Computed values

HSE06 run on Ca7CdHf12O32 (Cm) finished: calculated Eg = 5.81 eV
r2SCAN run on Ir₇CoSr₂₄O₄₈ (P-1) finished: calculated Eg = 0.00 eV
r2SCANh run on Zn₁₅CdGe₁₆As₈P₂₄ (P1) finished: calculated Eg = 1.83 eV
HSE06+D3 run on MnHg₂Cs₃Cl₉ (P-3m1) finished: calculated Eg = 1.16 eV
HSE06 run on Ga2MoO6 (P42/mnm) finished: calculated Eg = 2.00 eV
HSE06 run on ZnCd₂MgSe₄ (I-42m) finished: calculated Eg = 2.19 eV
HSE06 run on WYB₄ (Pbam) finished: calculated Eg = 0.42 eV
HSEsol run on BiInO4 (Cmmm) finished: calculated Eg = 1.06 eV